Compound	Symmetry	Case	Theory	Result
Ta5Si3 (pentatantalum trisilicide)	P63/mcm, no. 193	fixed Mo5Si3 cell	PBE	mean nearest-neighbour (NN) spacing 2.530 Å; d_avg (Ta site to first-shell neighbours) 2.839 Å
barium tin bromide (BaSnBr4)	P4/nmm, no. 129	fixed PbSnBr4 cell	rVV10	hole effective mass m_h* harmonically averaged over directions 0.952 m_0